Simulation summary

Compound, Symmetry, Method, Absorption cross section per unit volume of a small sphere in water from 400 to 700 nm [μm²/μm³], Absorption cross section per unit volume of a small sphere in water from 700 to 1350 nm [μm²/μm³]
B4CrV3, No. 25, r2SCAN, 13, 4.3